{"compound": "AuZn₂Zr", "space_group": "F4̄3m", "method": "r²SCAN+rVV10+SOC", "formation energy [eV/atom]": -0.39}
{"compound": "NbTa₂W₅", "space_group": "I4/mmm", "method": "PET-MAD-S 1.6 (machine-learned potential)", "formation energy [eV/atom]": -0.07}
{"compound": "orthorhombic Cu₂S₄SiZn", "method": "GGA-PBEsol", "formation energy [eV/atom]": -0.59}
{"compound": "AlCa₂Sc₂Se₆", "space_group": "C2/m", "method": "PET-MAD-S 1.6 (machine-learned potential)", "formation energy [eV/atom]": -1.83}